hybrid DFT (HSE06) predicts that the (100) surface plane of CaYAgS3 (P2_1/m, No. 11) (14.6 Å thick film) has an electron affinity (EA) of 4.19 eV. HSE06+D3(BJ) predicts that a neutral vacant tellurium site (site 3 of 6) in BiInSb2Te6 (P1, No. 1) (30-atom cell, μ_i = μ_i(pure element)) (remark: doubtful: it includes the strain energy of another functional's geometry) has an energy of formation of 1.99 eV. DFT (r2SCAN) predicts that TiCo2NiSi2 (Pmn21) has a D(E) averaged from about 0.4 eV below to about 0.4 eV above E_F of 0.716 states/eV per atom. hybrid DFT (HSE06) gives a neutral Sc vacancy (site 1 of 2) in Sc6Ge2PTe3 (C2/m) (36-atom cell) a D(E) averaged from about 0.4 eV below to about 0.4 eV above E_F of 0.157 states/eV per atom. DFT-PBEsol gives the (100) surface plane of Ru3RhAl4 (I4/mmm, No. 139) (6.3 Å thick film) (remark: doubtful) a D(E) averaged from about 0.2 eV below to about 0.2 eV above E_F of 0.870 states/eV per atom. hybrid DFT (HSE06) gives a neutral vacant tellurium site (site 4 of 4) in MoVTe4 (P-3m1, No. 164) (periodic cell with 36 atoms) a calculated width of the largest electronic gap close to E_F of 0.273 eV, a calculated occupied-unoccupied gap of 0.273 eV, a M_tot per cell of 8 μ_B and a largest local magnetic moment (spin contribution) of 1.509 μ_B. r2SCAN+SOC gives a titanium atom occupying a platinum lattice site in PtTe2 (P-3m1, No. 164) (16.7% Ti-doped) a D(E) averaged from about 0.4 eV below to about 0.4 eV above E_F of 0.394 states/eV per atom, a M_tot per cell of 0.569 μ_B, a largest local magnetic moment (spin contribution) of 0.536 μ_B and a maximum absolute local orbital moment of 0.012 μ_B. BEEF-vdW gives neutral antisite copper on the indium sublattice in GdCu4In (F-43m, No. 216) (periodic cell with 24 atoms) (remark: doubtful) a M_tot per cell of 28.69 μ_B and a largest local magnetic moment (spin contribution) of 6.787 μ_B. PET-OMat-S (machine-learned potential) gives Co2Zr2TiGe4 (Cm, No. 8) a volume per atom of 16.0 Å³/atom. DFT (r2SCAN) predicts that Ni3InSnSe2 (R-3m) has a lattice constant a of 5.442 angstrom and a cell length c of 13.99 angstrom. SevenNet-0+D3(BJ) (machine-learned potential) gives Cd2OSe (I-42d, No. 122) a volume per atom of 22.0 Å³/atom. DFT (r2SCAN) predicts that YPS (P4/nmm) has a volume per atom of 19.4 Å³/atom.